DFT results

| Compound | Symmetry | System | Method | Ionization energy [eV] |
|---|---|---|---|---|
| CaO$_9$Ti$_4$ | No. 85 | (0 0 1) surface | r²SCAN | 6.5 |
| orthorhombic BeN$_2$Si | No. 33 | (1 2 0) surface | r²SCAN | 5.7 |
| Mg2VO3 | Ibam | (001) surface | r²SCAN+U | 2.1 |
| Cu$_2$GeS$_6$Sb$_2$ | No. 8 | (0 1 0) surface | r²SCAN+rVV10 | 5.2 |
| LiN$_4$Nb$_2$Ta | No. 60 | (1 0 1) surface | r²SCAN | 4.0 |
| Ag$_2$O$_3$Te | No. 14 | (1 0 0) surface | r²SCAN | 5.2 |
| Rb2HgP | P63/mmc | (0001) surface | r²SCAN+rVV10 | 2.0 |
| BaHg2(AsO4)2 | C2/m | (111) surface | r²SCAN | 7.2 |
| O$_6$TaTi$_2$ | No. 12 | (1 1 $\bar{1}$) surface | r²SCAN+U | 4.5 |
| YSiO2N | Pnma | (100) surface | r²SCAN | 5.6 |
| F$_2$MgMn$_2$Na$_2$P$_2$ | No. 64 | (0 1 0) surface | r²SCAN | 3.8 |
| B$_7$Cl$_6$CoMnMo$_4$N$_7$NiS$_8$ | No. 147 | (0001) surface | r²SCAN+rVV10 | 5.9 |
| CO2 | Pa-3 | (111) surface | r²SCAN+rVV10 | 9.2 |
| BeCN$_2$ | No. 122 | (1 1 0) surface | r²SCAN+rVV10 | 6.8 |
| Ba2RhO5 | Pnma | (001) surface | r²SCAN | 4.0 |
| BaSr2Tc2O7 | I4/mmm | (001) surface | r²SCAN | 2.7 |
| C$_2$Ca | No. 2 | (1 $\bar{1}$ 1) surface | r²SCAN | 3.2 |
| MgNa$_4$O$_6$W | No. 2 | (0 0 1) surface | r²SCAN+rVV10 | 3.9 |
| CuKTe | No. 194 | (11$\bar{2}$4) surface | r²SCAN | 3.6 |
| CdCs$_4$SrTe$_4$ | No. 23 | (0 1 0) surface | r²SCAN+rVV10 | 3.9 |
| NH4CuF3 | Fdd2 | (110) surface | r²SCAN+rVV10 | 6.1 |
| rock-salt PbSe | Fm-3m | (100) surface | r²SCAN+rVV10 | 4.6 |
| LiAgF4 | C2/m | (11-1) surface | r²SCAN | 8.9 |
| MgN$_3$ScZr | No. 63 | (0 1 0) surface | r²SCAN | 3.9 |